Within HSE06+D3, ScTaS$_{4}$ in P2/m, No. 10 is found to have a calculated VBM–CBM gap of 0.74 eV.
Au$_{2}$Ag (100) in Cmcm, No. 63 (4.1 Å slab) was studied in DFT-HSE06 (remark: doubtful), where its density of states N(E) averaged over approximately E$_{F}$ ± 0.2 eV equals 0.211 states/eV per atom.